First-principles data

[PBEsol] Co3Pt4Cu intermetallic (P4/mmm, #123) (remark: without LO-TO splitting): maximum zone-center phonon frequency (no LO-TO splitting) = 267 cm^-1
[PET-OMAD-S (machine-learned potential)] BaMgAu2Zn (I-4m2) (remark: without LO-TO splitting): maximum zone-center phonon frequency (no LO-TO splitting) = 238 cm^-1